Formula & Space group & Theory & Result & measured \\
\hline
hexagonal MnCo3Ni4Si4 & P6_3/mmc & r²SCAN & mass density 7.46 g/cm³; energy relative to the most stable decomposition products 136 meV/atom; cohesive energy per atom 4.93 eV per atom; DOS at the Fermi level 0.51 per eV per atom & - \\
monoclinic Y8MnFe4Sc2GaO24 & Cc & r²SCAN & ΔH_f -3.11 eV per atom & - \\
Sr2LaCo3O8 & Pbcm & r²SCAN+U & magnetic moment per atom 0.00 μB per atom & - \\
alpha-PbO2-type magnesium difluoride & - & the RPA on formation and cohesion (on r²SCAN's orbitals) & RPA atomization energy per atom 4.76 eV per atom; RPA energy of formation ΔE_f -3.82 eV per atom & MgF2 (P42/mnm): cohesive energy = 1471 kJ/mol (atomization energy of the solid, per formula unit), formation enthalpy = -1124.2 kJ/mol (298 K) \\
monoclinic GeTcO4 & P2/c & r²SCAN & largest local moment 1.60 μB; saturation magnetisation μ_0M_s 0.00 T; magnetic energy difference ΔE = E_other − E_FM (lowest-energy other order) -123 meV per magnetic atom & - \\
cubic calcium dichloride & Fm-3m & r²SCANh & magnetic moment per atom 0.00 μB per atom & - \\
hexagonal Sc2BiTe & P6_3/mmc & r²SCAN & V/N 26.4 A^3/atom & - \\
monoclinic GaZrO4 & P2_1/c & r²SCAN & mass density 5.21 g/cm³; energy relative to the most stable decomposition products 121 meV/atom; cohesive energy per atom 5.94 eV per atom & - \\